First-principles data

Crystal & Case & Functional & Remark & Result \\
\hline
a 3-layer stack of α-In2Se3 (fourfold side down) in AbBcA BaAcB AbBcA stacking & sites lettered from the bottom, anions in capitals & optB86b-vdW & not checked against measurements; rough, as the gap is nearly or fully closed & Δz between the facing atomic planes of layers 1 and 2 (bottom layer = 1) 2.985 angstrom; Δz between the facing atomic planes of layers 2 and 3 (bottom layer = 1) 2.984 angstrom \\
the gas-phase dissociative ionization e⁻ + InMe2(NEt2) → InMe2 + NEt2⁺ (rearranged) + 2 e⁻ & - & PBE0-D3(BJ)//ωB97X-D3(BJ) & not checked against measurements & reaction threshold energy from thermochemistry at 0 K 7.66 eV \\
gas-phase reaction Ag(mmp) → Ag + mmp & mmp: 1-methoxy-2-methyl-2-propoxo & ωB97M(2)//PBE0-D3(BJ) & not checked against measurements & bond-breaking enthalpy at 298 K 214.8 kJ/mol \\
free-standing 2H-WSe$_2$ monolayer with an adsorbed B atom & - & dielectric-dependent range-separated hybrid r2SCAN & a further charge may be stable & stable charge state, max. 1 e; lowest stable charge state -1 e \\